Calculated properties

At the DFT-LDA level, a (11-20)-oriented ordered Ba0.5Sr0.5F2 surface (space group R-3m) (8.6 Å thin film) shows a surface energy per unit area of 0.67 J m⁻².
According to GGA-PBE, a (100) film of W2Mo3 (about 13 Å thick ({211} on the underlying cubic axes), with Co for the outermost Mo) has an electronic density of states near the Fermi level (within about 0.2 eV) of 0.846 states/eV per atom.
According to r²SCAN, a neutral C-on-Si antisite (site 1 of 2) in Ge3Si2C (space group P3m1) (24-atom cell) has an electronic density of states near the Fermi level (within about 0.4 eV) of 0.095 states/eV per atom.
According to mBJ, In replacing Mo in ordered W0.5Mo0.5Te2 (space group P-6m2) (1 of 4 replaced) (remark: doubtful) has a total spin magnetic moment of the cell of 0.333 μB and a maximum atom-resolved spin moment of 0.148 μB.
At the HSE level, the barium germanide Ba2Ge (space group Pnma) shows a computed widest gap in the density of states around EF of 0.343 eV and a computed HOMO-LUMO gap of 0.343 eV.
At the GGA-PBEsol level, a (110)-oriented L10 FeNi surface (space group P4/mmm) (5.2 Å thin film) shows a magnetic moment of 1.72 μB/atom.
According to HSE06@PBE, a (0001)-oriented rhombohedral In2O3 surface (4.8 Å thin film) has an ionization potential of 6.75 eV. Experimentally, In2O3 (Ia-3) has an ionisation energy of 8.15 eV.
According to GGA-PBE, Si3As4 (space group P-43m) has a Hill shear modulus of 38.80 GPa, an E_Hill of 95.06 GPa, a second-order elastic constant C11 of 95.80 GPa, a second-order elastic constant C12 of 38.50 GPa, a second-order elastic constant C44 of 47.55 GPa and an isotropic Poisson ratio (VRH) of 0.225.
At the GLLB-SC level, a 2D form of 1T-HfSe2 (space group P-3m1) (1 monolayer) shows an electron effective mass of 0.35 m₀.
At the r²SCAN+D3(BJ) level, Sb3GaSeS3Te2 (space group Cm) shows a volume per atom of 26.8 Å3/atom.
According to GGA-PBEsol, Zn4TeS3 (space group P-43m) has a volume per atom of 21.3 Å3/atom.
According to GGA-PBEsol, the yttrium scandium aluminum nitride YSc2Al2N5 (space group C2/m) has an electron effective mass of 0.31 m₀.
According to GGA-PBE, ordered Mg0.5Cd0.25Zn0.25O (space group Pmm2) has a computed band gap Eg of 1.34 eV.
According to GGA-PBEsol, the (11-20) surface of TaRu (space group R-3m) (7.3 Å film) has a computed band gap Eg of 0.00 eV.
According to GGA-PBE, Nb3CN2 (space group P-6m2) has a bulk modulus B of 297 GPa.
At the GGA-PBE level, the (100) surface of α-cristobalite SiO2 (space group P41212) (7.6 Å film) (remark: doubtful: it includes the strain energy of another functional's geometry) shows a surface energy per unit area of 0.55 J m⁻². When SiO2 (phase not stated) is measured, the mean surface energy is 0.3 J/m².
At the GGA-PBEsol level, the hafnium iron lead germanide Hf3Fe3PbGe2 (space group P-62m) shows a heat of formation of -0.36 eV/atom.
According to GGA-PBE, Si2As2O (space group Cmc2_1) (remark: doubtful: it includes the strain energy of another functional's geometry) has a heat of formation of -0.64 eV/atom.
At the HSEsol level, a 2D form of ordered Bi2S1.5Te1.5 shows a computed widest gap in the density of states around EF of 1.345 eV and a computed HOMO-LUMO gap of 1.345 eV.
At the GGA-PBEsol level, Cd3SSe2 (space group Cm) shows a cell length a of 22.07 Å, a unit-cell edge length b of 4.247 Å and a lattice parameter c of 6.929 Å.
According to PBE+D3(BJ), the (11-20) surface of CdZnS2 (space group P3m1) (3.9 Å film) has an ionization potential of 6.21 eV.
According to SevenNet-l3i5 (machine-learned potential), In4AlGaPAs5 (space group Cm) has a Hill shear modulus of 25.95 GPa, an E_Hill of 67.20 GPa, a highest Γ-point phonon frequency of the simulation cell of 374.5 cm-1, an energy of mixing ΔE_mix (reference states: In4Ga2PAs5 and In4Al2PAs5, both in space group Cm) of -0.624 meV/atom, an isotropic Poisson ratio (VRH) of 0.295 and a Vickers hardness (empirical model) of 3.919 GPa.
At the LAK level, Pd replacing Co in yttrium cobalt germanide YCo2Ge2 (space group I4/mmm) (1 of 10 replaced) shows an electronic density of states near the Fermi level (within about 0.4 eV) of 0.554 states/eV per atom.
According to MACE-MPA-0 (machine-learned potential), a neutral N vacancy (next to 3 Ti and 3 Zr) in hafnium zirconium titanium nitride HfZrTiN3 (space group P3m1) (pure-element reservoirs, 24-atom supercell) has a formation enthalpy of 2.80 eV.
At the GGA-PBEsol level, the Ta-W compound Ta2W3 (space group Fmmm) shows a cell length a of 3.177 Å, a unit-cell edge length b of 4.554 Å, a lattice parameter c of 22.59 Å, a volumetric mass density of 18.57 g/cm3, an average nearest-neighbor distance ⟨dNN⟩ of 2.730 Å and a smallest interatomic separation of 2.703 Å.
At the RPBE+D3 level, ordered SiSe0.5S1.5 (space group Cm) (remark: doubtful: it includes the strain energy of another functional's geometry) shows a heat of formation of -0.66 eV/atom.
At the PBE+U level, N replacing O (4-fold site) in lithium manganese vanadium oxide LiMnVO4 (space group Cmcm) (N doping level: 4.17%) (remark: not the ground state) shows a total spin magnetic moment of the cell of 29 μB and a maximum atom-resolved spin moment of 4.606 μB.
At the GGA-PBEsol level, a (110)-oriented surface of Mg-Pt-Ag compound Mg2PtAg (space group P4/mmm) (8.8 Å thin film) (remark: doubtful) shows an electronic density of states near the Fermi level (within about 0.2 eV) of 0.305 states/eV per atom.
According to r²SCAN, the scandium yttrium aluminum nitride ScYAlN3 (space group Cc) (remark: doubtful) has an orientationally averaged effective hole mass (harmonic average) of 0.962 m₀.
According to MACE-MPA-0 (machine-learned potential), the yttrium lutetium aluminum oxide YLuAl2O6 (space group R32) has a heat of formation of -3.45 eV/atom.
According to GGA-PBE, C replacing N (site 5 of 8) in yttrium scandium indium nitride YScIn2N4 (space group Pm) (C doping level: 6.25%) has a total spin magnetic moment of the cell of 0.992 μB and a maximum atom-resolved spin moment of 0.311 μB.
At the r²SCAN level, a (010)-oriented CoPtGeSi surface (space group Pmc2_1) (18.1 Å thin film) shows a surface energy per unit area of 1.90 J m⁻².